Calculated properties

Crystal & Space group & System & Method & Remark & Surface energy per unit area [J m⁻²] \\
\hline
orthorhombic V-Pd compound VPd (100) surface & Pnma & 4.6 Å film & SevenNet-l3i5 (machine-learned potential) & - & 1.23 \\
hexagonal indium aluminum oxide In3AlO6 (11-20) surface & P-6m2 & 3.4 Å film & SevenNet-0 (machine-learned potential) & - & 0.69 \\
orthorhombic Sc3SeS2 (001) surface & Immm & 11.1 Å film & HSE06 & doubtful: it includes the strain energy of another functional's geometry & 1.17 \\
rhombohedral Mg-Bi compound Mg5Bi (10-10) surface & R32 & 9.6 Å film & r2SCAN & - & 0.61 \\
NpS2 & P4/nmm & (001) surface, 14.9 Å film & PET-OMat-S (machine-learned potential) & - & 0.52 \\
rhombohedral lanthanum selenide La2Se3 (0001) surface & R-3c & 6.5 Å film & r2SCAN & - & 0.68 \\
monoclinic K2NbCl2Br4 (110) surface & C2/m & 11.7 Å film & PBEsol & - & 0.06 \\
Mn4Co3Ni & P4/mmm & (110) surface, 6.0 Å film & MEAM (force field) & - & 1.65 \\
tetragonal Rh-Cu compound Rh5Cu (101) surface & P4/mmm & 10.4 Å film & MS-PBEl & doubtful: it includes the strain energy of another functional's geometry & 2.43 \\
rhombohedral magnesium hafnium oxide MgHfO3 (10-11) surface & R-3 & 8.7 Å film & PBEsol & - & 1.58 \\
BaZnSn & P63/mmc & (11-20) surface, 4.6 Å film & PBEsol & - & 0.71 \\
tetragonal Ba-Zr-Ir compound BaZrIr (100) surface & P4/nmm & 14.0 Å film & HSE06 & doubtful: it includes the strain energy of another functional's geometry & 1.00 \\
YGaF6 & Fm-3m & (001) surface, 16.2 Å film & HISS & doubtful: it includes the strain energy of another functional's geometry & 0.71 \\
orthorhombic silver copper fluoride AgCuF3 (001) surface & Pnma & 8.3 Å film & r2SCAN & doubtful & 0.35 \\
trigonal titanium platinum silicide TiPt3Si6 (11-20) surface & P3m1 & 7.6 Å film & r2SCAN & - & 1.36 \\
orthorhombic Fe-Zn compound Fe5Zn (010) surface & Cmmm & 11.8 Å film & r2SCAN & doubtful: it includes the strain energy of another functional's geometry & 2.65 \\
tetragonal vanadium molybdenum boride VMo2B2 (101) surface & P4/mbm & 9.6 Å film & HSE06 & doubtful: it includes the strain energy of another functional's geometry & 3.85 \\
orthorhombic lead cadmium sulfide Pb2CdS3 (001) surface & Immm & 18.2 Å film & LAK & doubtful: it includes the strain energy of another functional's geometry & 0.38 \\
orthorhombic Fe-Co-Ni compound Fe2CoNi (110) surface & Pmmm & 6.1 Å film & PBEsol & - & 2.51 \\
tetragonal Zr-Fe-Ga compound Zr4FeGa (110) surface & P4/mcc & 9.1 Å film & r2SCAN & - & 1.54 \\
tetragonal Y-Cu-Zn compound Y3CuZn2 (101) surface & P4/mmm & 9.9 Å film & HISS & doubtful: it includes the strain energy of another functional's geometry & 1.42 \\
Ti3MoRh2 & P-3m1 & (10-10) surface, 7.5 Å film & HSE06 & doubtful: it includes the strain energy of another functional's geometry & 2.74 \\
tetragonal Zr-Rh-In compound Zr2Rh2In (100) surface & P4/mbm & 3.7 Å film & r²SCAN+D3(BJ)-ATM+SOC & - & 2.03 \\
tetragonal Sr-Rh-Sn compound SrRh2Sn2 (101) surface & I4/mmm & 4.1 Å film & r2SCAN & - & 1.14 \\
Sc4InBiN2 & P-6m2 & (11-20) surface, 4.9 Å film & r²SCAN+SOC & doubtful: it includes the strain energy of another functional's geometry & 1.30 \\
Sc2Ni2Si & C2/c & (010) surface, 5.0 Å film & MACE-MPA-0 (machine-learned potential) & - & 1.51 \\
tetragonal Tl2ZnSiTe4 (100) surface & I-42m & 12.5 Å film & PET-OMat-S (machine-learned potential) & - & 0.11 \\
wurtzite AlP & P63mc & (11-20) surface, 11.6 Å film & r2SCAN & - & 0.95 \\
tetragonal Y-Pd-In compound Y2Pd2In (100) surface & P4/mbm & 7.7 Å film & r2SCAN & - & 1.41 \\
tetragonal gold silver germanide Au5Ag4Ge (101) surface & P4/mmm & 11.4 Å film & HSE06 & doubtful: it includes the strain energy of another functional's geometry & 0.85 \\
Sr3CoC3N3 & P63/m & (0001) surface, 5.3 Å film & PET-OMat-S (machine-learned potential) & - & 0.45 \\
tetragonal Sn4SbAs2 (101) surface & I-42m & 15.7 Å film & PBEsol & - & 0.50 \\